Within r²SCAN on HSE06 geometries, the complex formed by a native nitrogen interstitial and yttrium incorporated on the aluminum sublattice (N_i–Y_Al) in w-AlN (charge +2, spin 1/2, about C1 symmetry, nucleus: N with 4 Al at 1.82 to 1.91 Å, 3.33 Å from the atom with the most spin) is found to have a quadrupole coupling eQVzz/h of ¹⁴N of -0.42 MHz and a net spin on the atom (in its Voronoi cell) of 0.030 electrons. Vanadium (V, which isn't a vacancy) on Si's site in beta-Si3N4 (P63/m) (charge -1, spin 1, about Cs symmetry, nucleus: N with 2 Si at 1.68 Å and 1 V at 1.88 Å, 1.88 Å from the atom with the most spin) was studied in r²SCAN on HSE06 geometries, where its quadrupole coupling eQVzz/h of ¹⁴N equals 1.22 MHz and its net spin on the atom (in its Voronoi cell) equals 0.009 electrons. The complex formed by cadmium incorporated on the gallium sublattice and calcium incorporated on the gallium sublattice (Cd_Ga–Ca_Ga) in wurtzite GaN (charge -1, spin 1/2, about Cs symmetry, nucleus: N with 3 Ga at 1.90 to 1.91 Å and 1 Cd at 2.16 Å, 3.34 Å from the atom with the most spin, mean of 2 alike) was studied in r²SCAN on HSE06 geometries, where its quadrupole coupling eQVzz/h of ¹⁴N equals -0.67 MHz and its net spin on the atom (in its Voronoi cell) equals 0.050 electrons. Within r²SCAN on HSE06 geometries, manganese incorporated on the silicon sublattice (Mn_Si) in sinoite (Si2N2O) (charge -1, spin 2, about C1 symmetry, nucleus: N with 2 Si at 1.67 Å and 1 Mn at 1.96 Å, 1.96 Å from the atom with the most spin) is found to have a quadrupole coupling eQVzz/h of ¹⁴N of -1.35 MHz and a net spin on the atom (in its Voronoi cell) of 0.087 electrons. Within r²SCAN on HSE06 geometries, the complex formed by a vacant boron site and magnesium incorporated on the boron sublattice (Va_B–Mg_B) in c-BN (charge -1, spin 1/2, about C1 symmetry, nucleus: N with 4 B at 1.56 to 1.58 Å, 2.43 Å from the atom with the most spin) (remark: the ground state is unsure) is found to have a quadrupole coupling eQVzz/h of ¹⁴N of 0.17 MHz and a net spin on the atom (in its Voronoi cell) of 0.042 electrons.